First-principles data

niobium-doped MoS$_2$ with a dopant concentration of 10^19.5 cm⁻³, grown at 1100 °C and anion share 0.7 | Our DFT code (r2SCAN) (remark: in holes, at the solubility limit) | base-10 logarithm of the doping limit per cm³: 20.82
ZrAl$_4$ (No. 74) | DFT-r2SCAN | ΔH$_f$: -0.33 eV atom⁻¹
AlAs with 45% GaAs, doped with 10^18.5 cm⁻³ Be, grown at 700 °C with anion share 0.5 | VASP (PBEsol with hybrid band edges) | log10 of the free hole concentration p in cm⁻³: 18.29 | E$_A$ − E$_V$: 0.0470 eV | solute supersaturation Δμ: -0.166 eV
Si, doped with 10^19 cm⁻³ B, grown at 1200 °C | VASP (PBEsol) | log10 of the free hole concentration p in cm⁻³: 19.00 | E$_A$ − E$_V$: 0.0263 eV | log₁₀ of the solubility C$_{sol}$ in cm⁻³: 20.22 | solute supersaturation Δμ: -0.405 eV
GaSe, doped with 10^16.5 cm⁻³ Be, grown at 900 °C with anion share 1 | VASP (PBEsol with hybrid band edges) (remark: in holes, at the solubility limit) | base-10 logarithm of the doping limit per cm³: 13.59
ScCoGa5 (P4/mmm) | DFT-r2SCAN | calculated band gap: 0.00 eV
IrB$_3$S$_3$ (No. 8) | DFT-r2SCAN | average volume per atom: 12.2 Å³ per atom
HO–Si–CH$_2$–Si–F surface dimer | DFT-PBE | steric and strain contribution to the energy: 0.05 eV per dimer | ionization energy: 5.32 eV
LaMgGa (No. 189) | r2SCAN+rVV10 | total magnetic moment per atom: 0.00 μB per atom
Li$_2$BaCaH$_6$ (No. 8) | DFT-PBEsol | average volume per atom: 10.9 Å³ per atom
LiMgBO3 (C2/c) | DFT-r2SCAN | calculated band gap: 5.63 eV
Ca$_2$BiF (No. 14), H interstitial ($\mathrm{H_{i}}$) | the study of a defect (r2SCAN+rVV10, against HSE06's band edges, with one trapped carrier's self-interaction removed) | mid-gap defect formation energy in the most favourable chemical-potential limit: 0.78 eV
wurtzite GaN | DFT-r2SCAN | total magnetic moment per atom: 0.00 μB per atom
4H-SiC, doped with 10^19.55 cm⁻³ Al, grown at 1900 °C with anion share 1 | HSE06 defect energies in mass action | log10 of the free hole concentration p in cm⁻³: 18.36 | log10 of the compensating charge density in e/cm³: 15.68 | solute supersaturation Δμ: -0.314 eV
Ga2CrGeO8 (Amm2) | DFT-r2SCAN | calculated band gap: 1.56 eV
LaPtSi3 (I4mm) | DFT-r2SCAN | D$_{calc}$: 7.56 g/cm^3 | formation energy with respect to competing phases: -2 meV atom⁻¹ | cohesive energy: 5.60 eV atom⁻¹ | density of states at the Fermi level: 0.25 per eV per atom